Simulation summary

crystal; symmetry; theory; lowest zone-centre optic mode frequency (negative when imaginary) [cm⁻¹]
triclinic C₄H₆Cl₁₀Sn₄; P1̄; rVV10; 37.29
orthorhombic LaCu₂BiO₂Se₂; Cmm2; SevenNet-0 (machine-learned potential); 39.63